Calculations on intermetallic TaCo3Ru4 (Im-3m) (double counting: fixed, bands: r2scan, kelvin: 300) with r2SCAN+DMFT at 300 K with a fixed double counting, paramagnetic yield an energy gap from paramagnetic DMFT of 0.0 eV, a maximum persistent local magnetic moment along one axis in the paramagnetic state (DMFT) of 0.60 Bohr magnetons and a maximum DMFT instantaneous local moment √⟨m_z²⟩ of 1.63 Bohr magnetons.